First-principles data

Calculations on a (01-15)-oriented rhombohedral LuAuS2 surface in R-3m with r²SCAN yield a surface energy of 0.5 J/m2.
With r2SCANh, we obtain for rhombohedral YAl3C3 in R3m a total magnetic moment per atom of 0.0 μB per atom.
With r²SCAN, we obtain for monoclinic Ba5Nb2O9(O2) in C2/c a computed band-gap energy of 3.2 eV.
With r2SCANh, we obtain for monoclinic LiNb6O12 in P21/c a computed band-gap energy of 0.6 eV.